When the aqueous cleavage of the Si-C bond of SiH-CH2 at a corner of the cage Si4(CH2)6, whose other corners bear H (a cluster model of SiC) by HF (3 further explicit waters, etchant at 1 mol/L, direct path with no adduct) is calculated with ωB97M-V/SMD//B3LYP-D4 (remark: this method missed its lab check), the free energy of activation ΔG_act (25 °C, max. rise from reactants or any prior minimum) is 183.6 kJ mol⁻¹, the log10 of the per-bond transition state theory rate in s⁻¹ at 25 °C in 1 M etchant is -19.4 and the per-bond log_10(k_TST/L mol⁻¹ s⁻¹) at 25 °C in the dilute limit is -19.4.

We ran LC-ωPBE-D3(BJ)/SMD//B3LYP-D4 on the breaking of the germanium–germanium bond in GeH2(OH)-GeH3 (a molecular model of germanium) by the OH⁻ anion with the N(CH3)4⁺ cation in water (3 further explicit waters, etchant at 1 mol/L, its parts already together, associative path) (remark: this method missed its lab check; ωB97M-V's barriers for Ge and SiGe are far above those from measured etch rates) and found that its free energy of activation ΔG_act (25 °C, max. rise from reactants or any prior minimum) is 77.2 kJ mol⁻¹ and its log10(k_Eyring/s⁻¹) per bond at 25 °C with 1 mol/L pre-associated etchant is -0.7.

We ran ωB97M-V/SMD//B3LYP-D4 on acid hydrolysis of the Si–N bond in the silicon nitride cluster model SiF3-NHSiH3 by H3O⁺ in aqueous solution (4 further explicit waters, etchant at 1 mol/L, associative path) (remark: this method missed its lab check; probably too high, as the hydronium must stay beside the bond; ωB97M-V's Si-N barriers are far below those from measured etch rates) and found that its free energy of activation ΔG_act (25 °C, max. rise from reactants or any prior minimum) is 38.3 kJ mol⁻¹, its log10 of the per-bond transition state theory rate in s⁻¹ at 25 °C in 1 M etchant is 6.1 and its per-bond log_10(k_TST/L mol⁻¹ s⁻¹) at 25 °C in the dilute limit is 6.1.

When the aqueous oxidation of the Ge-Si bond in GeH2(OH)-SiH3, a cluster model of SiGe, by peracetic acid with HF (3 further explicit waters, etchant at 1 mol/L, its parts already together, multistep oxidation) is calculated with PBE0-D3(BJ)/SMD//B3LYP-D4 (remark: this method missed its lab check; ωB97M-V's barriers for Ge and SiGe are far above those from measured etch rates), the free energy of activation ΔG_act (25 °C, max. rise from reactants or any prior minimum) is 86.3 kJ mol⁻¹ and the log10(k_Eyring/s⁻¹) per bond at 25 °C with 1 mol/L pre-associated etchant is -2.3.